Calculated properties

HF-mediated Si–N bond scission in the SiBN model cluster SiF3-NHBH2 in water, 3 further explicit waters, etchant at 1 mol/L, associative path by ωB97M-V/SMD//B3LYP-D4 (remark: this method missed its lab check; ωB97M-V's Si-N barriers are far below those from measured etch rates) => Gibbs energy of activation at 25 °C taken as the largest increase from the reactants or any preceding minimum 43.5 kJ/mol, common logarithm of the transition-state theory (TST) rate per bond per second in 1 molar etchant at 25 °C 5.2, log10 of the dilute-limit bimolecular TST rate constant per bond in M⁻¹ s⁻¹ at 25 °C 5.2
sinoite (disilicon dinitride oxide), (Al_{Si}–Al_{Si}) defect complex, charge 0, C1 symmetry, local vibrational mode: the highest of 2, mainly a stretch of N-Al, in a phonon gap by RPBE at r2SCAN's lattice (remark: its lab check passed, but had no case like this) => harm. freq. 823 cm^-1
AlMe2Cl adsorbed on fluorinated rutile SnO2(110), with 4.7 terminal F and 4.7 bridging F per nm², coverage 0.78 per nm², reacted: its Al on 2 F, rearranged, and in the adsorbate 1 Al-C bond opened and 1 C-C bond formed by RPBE-D3//r2SCAN+rVV10 (remark: not checked against measurements; electrons probably enter the slab's conduction band, so it's sensitive to the cell and method; depends on the slab's thickness; counts from the monomer, though the vapour can be largely dimers) => energy of reactive adsorption from the gas phase, negative for exothermic adsorption -3.54 eV
gallium phosphide (GaP), (Zn_{Ga}–H_{i}) defect complex, charge -1, spin 1/2, about Cs symmetry, nucleus: P with 4 Ga at 2.36 to 2.38 Å, 2.38 Å from the atom with the most spin, mean of 2 alike by r2SCAN on HSE06 geometries (remark: this charge is never the stable one) => Voronoi atomic spin population ρ 0.036 electrons